Hf2ZrN4 in Cmcm | GGA-PBEsol | volume per atom: 11.7 Å³ per atom
Mo5Cr4 in I4/mmm, neutral Mo vacancy (8-fold site), 27-atom cell, Cr-rich | HSE (remark: doubtful: it includes the strain energy of another functional's geometry) | formation energy E_f: 4.32 eV
Sc2SnS4 in P4/mmm, nitrogen-on-sulfur substitution (NS) (next to 4 Sc and 2 Sn), dopant: N, 6.25% | r²SCAN | cell length a: 5.230 angstrom | c: 5.266 angstrom | ⟨d⟩ from the doped site to its 6 NNs: 2.402 angstrom | relative change in volume per atom: -3.637 %
GaMg3 in Pm-3m | HSE | mean density of states in a window of roughly ±0.4 eV centred on EF: 0.301 states/eV per atom
Cu3P2O8 in R3, neutral phosphorus vacancy defect (VP) (site 1 of 2), 26-atom supercell | GGA-PBEsol (remark: not the ground state) | net magnetic moment of the simulation cell (spin only): 4.907 μB | maximum atom-resolved spin moment: 0.577 μB
CsLiCdTe2 in I-4m2, potassium-on-cesium substitution (KCs), 1 in every 9 substituted | HSE | calculated width of the largest electronic gap close to EF: 2.352 eV | calculated E_LUMO − E_HOMO: 2.352 eV
CsCNSe(010) surface in Pnma, 12.7 Å thick film | EV93 | calculated min. direct gap: 3.530 eV
Mg4ZnGa, (110) film, about 12 Å thick | r²SCAN | workfunction: 3.88 eV